Calculated properties

Sn2CuMgH6 (Amm2, orthorhombic) by PBE -> cell volume per atom 14 A^3/atom
SrCuSnO4 (I4mm), on the lattice of CaCuSnO4 by PBE+D3(BJ) (remark: doubtful) -> near-Fermi-level density of states (DOS, window half-width ≈ 0.2 eV) 0.122 states/eV per atom
cadmium dichloride (R-3m, rhombohedral), biaxially strained by +1.5% in the (0001) plane, cell otherwise fixed by PET-OMat-S+D3(BJ) (machine-learned potential) -> E_strain 2.528 meV/atom, mean biaxial stress (tension positive) 1.035 GPa
hcp Zn (P63/mmc) by PBEsol -> wavenumber of the lowest-lying optical phonon at the Brillouin zone centre (negative if imaginary) 76.96 1/cm